DFT results

When an O atom (neighbours Zn at 1.89 Å (which has 4 O), Zn at 1.92 Å (4 O), In at 2.15 Å (5 O); 3.09 Å from the defect) at an O vacancy holding one H (charge -1; as H on metal; the missing O was bonded to 2 In and 2 Zn; nearest metals In at 2.2 Å, In at 2.3 Å, Zn at 2.4 Å, Ga at 2.9 Å and Zn at 3.0 Å) in amorphous multicomponent oxide with In, Ga and Zn cations in a mole ratio of 2:1:3 is calculated with r²SCAN (remark: such values missed their lab check; a learned potential made the glass; it may ionize in a larger cell; metals trap two of the electrons, and in HSE06 such forms are almost never as stable as charge +1), the ¹⁷O quadrupole coupling constant (C_Q) is 5.15 MHz and the η (EFG) is 0.35.
When the reaction Pt(C2H5)F5* → Pt(C2H4)F5* + H* on Pt(111) is calculated with harmonic transition-state theory on rev-vdW-DF2 (remark: this method missed its lab check on barriers; further bonds break past the saddle), the log10 of the forward rate coefficient in s⁻¹ at 200 °C is 2.9, the log10 of the forward rate coefficient in s⁻¹ at 300 °C is 4.5, the log10 of the forward rate coefficient in s⁻¹ at 400 °C is 5.7 and the common logarithm of the rate constant of the back reaction in s⁻¹ per site, at 300 °C and unit coverages is 6.4.
When a bilayer of H-WSeTe (Se-W-Te from the bottom) on H-WSeTe (Te-W-Se from the bottom) in AbA AcA stacking (stacking sequence read from the bottom up, capital letters denote anions) is calculated with r2SCAN+rVV10 (remark: not checked against measurements), the E − E(AbA BaB) is 79.16 meV per unit cell and the interlayer distance between facing atomic planes is 3.825 Å.
When a Ga atom (neighbours O at 1.83, 1.85, 1.85 and 1.95 Å; nearest metal Ga at 3.07 Å) in amorphous multicomponent oxide with In, Ga and Zn cations in a mole ratio of 1:4:1 (pristine, quenched model 7) is calculated with HSE06 ΔSCF on r2SCAN geometries (remark: not checked against measurements; a learned potential made the glass), the Ga 2p XPS binding energy shift vs. the mean over Ga atoms in the defect-free film is 0.38 eV.
We ran transition-state theory with Eckart tunneling on r2SCAN-D4//ωB97X-D3(BJ) on gas-phase protolytic ligand exchange between IrCl3 and (CH3)3CNH2 forming Ir((CH3)3CNH)Cl2 and HCl (remark: the same calculation in ωB97M-V missed its lab check on rates; needs a change of spin, so may be far slower; overstated, as the saddle lies below the reactants; the pair may be trapped as a complex; strong spin-orbit coupling is left out) and found that its log10 of the high-pressure-limit rate constant (cm³ molecule⁻¹ s⁻¹) for the triplet pathway at 100 °C is -12.6, its log10 of the high-pressure-limit rate constant (cm³ molecule⁻¹ s⁻¹) for the triplet pathway at 200 °C is -13.1, its log10 of the high-pressure-limit rate constant (cm³ molecule⁻¹ s⁻¹) for the triplet pathway at 300 °C is -13.4 and its log10 of the high-pressure-limit rate constant (cm³ molecule⁻¹ s⁻¹) for the triplet pathway at 400 °C is -13.6.
When the band of the bend of OH bonded to Al and Mo (mixed with the bend of NH bonded to three Al; one mode per cell) at the reacting site after the step O-H* + MoO2Cl2 → O-MoO2Cl* + HCl on AlN(10-10), with one OH on each top Al and one H on each top N (0.9 nm² cell) is calculated with r2SCAN+rVV10 (remark: the product may have lower forms), the relative contribution of the named vibration to the band is 56 %.
When the aqueous cleavage of the Si-P bond of SiF3-PH2 (a cluster model of phosphorus-doped silicon) by HF (3 additional explicit water molecules, 1 M etchant, associative mechanism) is calculated with ωB97M-V/SMD//B3LYP-D4 (remark: this method missed its lab check), the Gibbs free energy of the third intermediate (adduct) relative to the separated reactants at 25 °C is -67.8 kJ/mol, the relative Gibbs free energy of transition state 4 at 25 °C (Si–P bond cleavage and H transfer, separated reactants = 0) is -49.8 kJ/mol and the free energy of the product complex with respect to the isolated reactants at 25 °C is -88.1 kJ/mol.
We ran r2SCAN+rVV10//rev-vdW-DF2 on SiH2Cl2* dissociation into SiHCl2* and H* on Si-terminated NbSi2(10-12) with 9.1 preadsorbed Cl atoms per nm² (surface cell area 1.53 nm²) (remark: the same calculation in rev-vdW-DF2 missed its lab check on clean surfaces' barriers; the surface itself rearranges; the layer rearranges into a higher form than its reference, and a lower one may exist; the layer rearranges into a lower form than its reference; the layer has a lower arrangement that the search missed; counts from the reactant's rearranged layer; the top may be too high, as its layer is in a higher form than the reactant's; the search may have missed a lower arrangement of the layer; may include a further rebuilding of the surface; the barrier may be far too high, as the top wasn't joined to the reactant; no saddle, as the path falls straight to the products) and found that its maximum energy along the proposed path relative to the separately adsorbed products is 1.47 eV.
We ran GGA-PBEsol on V solute substituting for Ag at the edge dislocation with Burgers vector 1/2⟨110⟩ in silver (Ag) (Fm-3m, no. 225) (b = 1/2⟨110⟩, line direction ⟨112⟩, slip plane (111), defect spacing of 9.9 Å along the line) and found that its bulk value of the shortest V bond length is 2.85 Å, its Löwdin atomic charge on V (bulk) is 0.15 e and its Hirshfeld μ(V), bulk site is 2.50 Bohr magnetons.
When the elementary step Mo(acac)* + O* → Mo* + CH3C(O)2CHC(CH3)O* on the Mo(111) surface (acac: acetylacetonate) is calculated with r2SCAN+rVV10//rev-vdW-DF2 (remark: the same calculation in rev-vdW-DF2 missed its lab check; the saddle is only one stage's, and another may be higher; DFT didn't follow the whole path), the activation energy relative to the separately adsorbed reactants is 1.76 eV.
When Sc_Y in cubic yttrium oxide (charge-state-specific ground-state geometry) is calculated with HSE (remark: the supercell may bias an open shell's anisotropy; not checked against measurements), the minimum dE_f/dε over defect orientations for biaxial tensile strain in the (001) plane, q = +1, E_F at the VBM is 26 meV/%, the (dE_f/dε_∥)_max over orientations, (001) biaxial strain, tension positive, q = +1, E_F = E_VBM is 95 meV/%, the strain derivative of the defect formation energy for uniaxial stress along [110] (tensile strain positive), charge state +1, E_F at the VBM, minimum over defect orientations is 4 meV/% and the maximum strain derivative of the defect formation energy over orientations, uniaxial tension along [110], charge state +1, Fermi level at the VBM is 44 meV/%.
When a shorted capacitor of monoclinic (P21/c) ZrO2 (001) between RuAl(110) electrodes (8 cation planes thick, clamped to the polar phase's lattice, twofold axis a along the polar phase's long axis, CsCl-type RuAl strained to fit the film, abrupt single-domain model) is calculated with LDA on r2SCAN+rVV10 geometries (remark: not checked against measurements), the energy relative to the same capacitor with the film in the polar phase is -33 meV per formula unit and the contribution of both interfaces and the field to the energy difference from the polar capacitor is 0.04 J/m^2.
When the reaction Cl(g) → Cl(surface) on initially bare Ta(110), after adsorbing 6.5 Cl per nm² (0.92 nm² cell) is calculated with r2SCAN+rVV10 (remark: this method missed its lab check), the cumulative average reaction energy up to this coverage, starting from zero is -4.95 eV.
When the Si_N–Hf_Si complex in beta-silicon nitride (charge -2, spin 1/2, on the N site with 3 Si at a mean 1.74 Å, about C1 symmetry, nucleus: Si with 3 N at 1.78 to 1.83 Å and 1 Si at 2.39 Å, 2.39 Å from the atom with the most spin) is calculated with DD-PBE0 on HSE06 geometries, the site spin magnetisation (Voronoi-cell integration) is 0.173 electrons.
When the etch step CF3I(g) → CF3 (on 1 Al and 1 O) + I (on 2 Al) (CF3I breaking its C-I bond) on pristine α-Al2O3(1-102) (1.22 nm² surface cell) is calculated with r2SCAN+rVV10, the shift in the cell's outward dipole moment in the adsorbed-product state, referenced to the surface before the step is -0.38 e Å.
We ran r2SCAN on HSE06 geometries on the C_i–S_C complex in 4H-silicon carbide (P63mc, no. 186) (4H polytype, charge +1, spin 1/2, on the hexagonal site of C, about C1 symmetry, nucleus: Si with 4 C at 1.73 to 1.89 Å, 1.73 Å from the atom with the most spin) and found that its site spin magnetisation (Voronoi-cell integration) is 0.016 electrons.